Within r2SCAN, orthorhombic As4 K2 Li1 Ti3 (C222) is found to have a mean atomic volume of 25.2 Å^3/atom.
Within r2SCAN, Pb2LuOsO6 (P21/c) is found to have a mean atomic volume of 13.7 Å^3/atom.